DFT results

crystal	symmetry	theory	result
Y$_2$PdO$_4$	I4/mmm, no. 139	MACE-MPA-0 (machine-learned potential)	elastic constant C44 15.93 GPa
TiTaAgCu$_2$	I4mm, no. 107	MACE-MPA-0 (machine-learned potential)	elastic constant C44 69.05 GPa; Poisson's ratio (Hill average) 0.354; longitudinal speed of sound in a polycrystal 4.136 km/s; transverse speed of sound in a polycrystal 1.965 km/s; elastic Debye temperature 264.9 K
BiFe$_2$AlO$_6$	R3, no. 146	PET-OMat-S (machine-learned potential)	elastic constant C44 63.05 GPa; Poisson's ratio (Hill average) 0.311; longitudinal speed of sound in a polycrystal 6.133 km/s; transverse speed of sound in a polycrystal 3.210 km/s; elastic Debye temperature 474.4 K
Na$_2$TaNbO$_6$	R3, no. 146	SevenNet-l3i5 (machine-learned potential)	elastic constant C44 41.59 GPa; Poisson's ratio (Hill average) 0.295; longitudinal speed of sound in a polycrystal 5.655 km/s; transverse speed of sound in a polycrystal 3.048 km/s; elastic Debye temperature 437.6 K